| crystal | symmetry | method | per-atom electron population of the occupied Ba(5p) states | centre of gravity of the occupied Ba 5p states with respect to the Fermi energy [eV] | per-atom electron population of the occupied Rh(4d) states | centre of gravity of the occupied Rh 4d states with respect to the Fermi energy [eV] | per-atom electron population of the occupied N(2p) states | centre of gravity of the occupied N 2p states with respect to the Fermi energy [eV] |
|---|---|---|---|---|---|---|---|---|
| Ba2NRh | P4/mmm | r2SCAN+rVV10 | 6.0 | -13.99 | 8.1 | -2.67 | 4.3 | -4.07 |